HfMoN2 [P-6m2], on the lattice of HfZrN2; DFT (PBE); mean nearest-neighbour (NN) spacing: 2.274 Å; Mo-site bond length averaged over the 6 nearest neighbours: 2.261 Å
CdZn3Se3Te [#25], +5.4% shear strain between [010] and [100]; DFT (PBE); mean nearest-neighbour (NN) spacing: 2.549 Å; shortest Se–neighbor distance in the first coordination shell: 2.507 Å; longest Se bond length in the first coordination shell: 2.673 Å
ZrSiTe [#129], on the lattice of ZrSiSe; DFT (PBEsol); mean nearest-neighbour (NN) spacing: 2.685 Å; Te-site bond length averaged over the 9 nearest neighbours: 3.013 Å
PtNiAu2 [P2/m], on the lattice of PtPdAu2; DFT (PBEsol); mean nearest-neighbour (NN) spacing: 2.776 Å; Ni-site bond length averaged over the 12 nearest neighbours: 2.809 Å
YTaO4 [C2/m], -3% uniaxial strain along [100], other dimensions held; DFT (PBE); mean nearest-neighbour (NN) spacing: 1.970 Å; shortest Ta–neighbor distance in the first coordination shell: 1.843 Å; longest Ta bond length in the first coordination shell: 2.245 Å
SnSi3Ge4 [#156], +3% shear strain between [0001] and [1-100]; DFT-LDA; mean nearest-neighbour (NN) spacing: 2.410 Å; shortest Sn–neighbor distance in the first coordination shell: 2.522 Å; longest Sn bond length in the first coordination shell: 2.575 Å
Cd3F2Br2Cl2 [#69], +2% uniaxial strain along [010], other dimensions held; DFT (PBEsol); mean nearest-neighbour (NN) spacing: 2.367 Å; shortest F–neighbor distance in the first coordination shell: 2.116 Å; longest F bond length in the first coordination shell: 2.116 Å
PbMgSeTe [#160], on the lattice of PbCdSeTe; DFT (PBEsol); mean nearest-neighbour (NN) spacing: 2.936 Å; Mg-site bond length averaged over the 6 nearest neighbours: 2.911 Å
PtO [P42/mmc], on the lattice of PdO; r2SCAN meta-GGA; mean nearest-neighbour (NN) spacing: 2.034 Å; Pt-site bond length averaged over the 4 nearest neighbours: 2.034 Å
BaSr2Ti3O9 [#164], +2% biaxial strain in the (11-20) plane, other dimensions held; DFT (PBEsol); mean nearest-neighbour (NN) spacing: 2.140 Å; shortest Sr–neighbor distance in the first coordination shell: 2.769 Å; longest Sr bond length in the first coordination shell: 2.843 Å
TaTiN [P4/nmm], +1% biaxial strain in the (100) plane, other dimensions held; DFT (PBE); mean nearest-neighbour (NN) spacing: 2.228 Å; shortest Ti–neighbor distance in the first coordination shell: 2.262 Å; longest Ti bond length in the first coordination shell: 2.262 Å
Sn8S2Se3Te3 [Pmm2], +2% biaxial strain in the (010) plane, other dimensions held; DFT (PBE); mean nearest-neighbour (NN) spacing: 2.877 Å; shortest Te–neighbor distance in the first coordination shell: 3.036 Å; longest Te bond length in the first coordination shell: 3.499 Å
In5Bi3 [#160], on the lattice of Bi3Sb5; DFT (PBE); mean nearest-neighbour (NN) spacing: 3.262 Å; In-site bond length averaged over the 3 nearest neighbours: 3.290 Å
NaLiMn2O4 [#3], -3% uniaxial strain along [001], other dimensions held; DFT (PBEsol); mean nearest-neighbour (NN) spacing: 1.962 Å; shortest O–neighbor distance in the first coordination shell: 1.866 Å; longest O bond length in the first coordination shell: 2.340 Å
HfCo2PdSi4 [Pm], -2.25% biaxial strain in the (010) plane, other dimensions held; DFT (PBE); mean nearest-neighbour (NN) spacing: 2.355 Å; shortest Si–neighbor distance in the first coordination shell: 2.260 Å; longest Si bond length in the first coordination shell: 2.991 Å
tetragonal PbTiO3 [P4mm], +2.4% biaxial strain in the (100) plane, other dimensions held; DFT (PBE); mean nearest-neighbour (NN) spacing: 1.996 Å; shortest Ti–neighbor distance in the first coordination shell: 1.734 Å; longest Ti bond length in the first coordination shell: 1.734 Å
Ta5NbC3 [Cm], -3% biaxial strain in the (100) plane, other dimensions held; r2SCAN meta-GGA; mean nearest-neighbour (NN) spacing: 2.144 Å; shortest C–neighbor distance in the first coordination shell: 2.140 Å; longest C bond length in the first coordination shell: 2.188 Å
BaSe [#225], on the lattice of BaS; r2SCAN meta-GGA; mean nearest-neighbour (NN) spacing: 3.211 Å; Se-site bond length averaged over the 6 nearest neighbours: 3.211 Å
HfSiC2 [#160], +2% biaxial strain in the (0001) plane, other dimensions held; DFT (PBEsol); mean nearest-neighbour (NN) spacing: 1.984 Å; shortest Hf–neighbor distance in the first coordination shell: 2.115 Å; longest Hf bond length in the first coordination shell: 2.215 Å
Ta3NbC4 [C2/m], +1% uniaxial strain along [001], other dimensions held; r2SCAN meta-GGA; mean nearest-neighbour (NN) spacing: 2.235 Å; shortest Nb–neighbor distance in the first coordination shell: 2.255 Å; longest Nb bond length in the first coordination shell: 2.267 Å
PbO, nanosheet, on the lattice of SnO; DFT (PBEsol); mean nearest-neighbour (NN) spacing: 2.270 Å; separation of the outermost nuclei along the surface normal: 2.531 Å; Pb-site bond length averaged over the 4 nearest neighbours: 2.270 Å
Ge5SiN8 [I-4], +2.4% biaxial strain in the (001) plane, other dimensions held; DFT (PBEsol); mean nearest-neighbour (NN) spacing: 1.830 Å; shortest N–neighbor distance in the first coordination shell: 1.778 Å; longest N bond length in the first coordination shell: 1.895 Å
GaSe, nanosheet, -2% biaxial strain in its plane; DFT (PBEsol); mean nearest-neighbour (NN) spacing: 2.433 Å; separation of the outermost nuclei along the surface normal: 4.852 Å; shortest Ga–neighbor distance in the first coordination shell: 2.428 Å; longest Ga bond length in the first coordination shell: 2.438 Å
zinc-blende GaSb [#216], +4.5% biaxial strain in the (001) plane, other dimensions held; DFT (PBEsol); mean nearest-neighbour (NN) spacing: 2.726 Å; shortest Ga–neighbor distance in the first coordination shell: 2.726 Å; longest Ga bond length in the first coordination shell: 2.726 Å
Ga5PSb4 [R3m], on the lattice of In5PSb4; DFT (PBE); mean nearest-neighbour (NN) spacing: 2.759 Å; Ga-site bond length averaged over the 4 nearest neighbours: 2.818 Å
AgO [#88], +3% biaxial strain in the (100) plane, other dimensions held; DFT (PBEsol); mean nearest-neighbour (NN) spacing: 2.049 Å; shortest O–neighbor distance in the first coordination shell: 2.029 Å; longest O bond length in the first coordination shell: 2.106 Å
PdPtNi6 [#123], +1.12% shear strain between [001] and [110]; DFT (PBEsol); mean nearest-neighbour (NN) spacing: 2.531 Å; shortest Ni–neighbor distance in the first coordination shell: 2.531 Å; longest Ni bond length in the first coordination shell: 2.553 Å
Ag4Cu5Sn2Sb [#8], -4.5% biaxial strain in the (001) plane, other dimensions held; DFT (PBEsol); mean nearest-neighbour (NN) spacing: 2.646 Å; shortest Sb–neighbor distance in the first coordination shell: 2.625 Å; longest Sb bond length in the first coordination shell: 2.837 Å
HfCoGa [P-62m], -4.5% biaxial strain in the (10-10) plane, other dimensions held; DFT (PBEsol); mean nearest-neighbour (NN) spacing: 2.436 Å; shortest Hf–neighbor distance in the first coordination shell: 2.524 Å; longest Hf bond length in the first coordination shell: 2.854 Å
Cs6OBr4 [#167], on the lattice of Rb6OBr4; r2SCAN meta-GGA; mean nearest-neighbour (NN) spacing: 3.072 Å; d_avg (Cs site to first-shell neighbours): 2.836 Å
SnFCl [#129], on the lattice of PbFCl; DFT (PBEsol); mean nearest-neighbour (NN) spacing: 2.681 Å; Sn-site bond length averaged over the 4 nearest neighbours: 2.496 Å
Ga3PAs2 [#156], -3% uniaxial strain along [1-100], other dimensions held; DFT (PBEsol); mean nearest-neighbour (NN) spacing: 2.373 Å; shortest Ga–neighbor distance in the first coordination shell: 2.352 Å; longest Ga bond length in the first coordination shell: 2.444 Å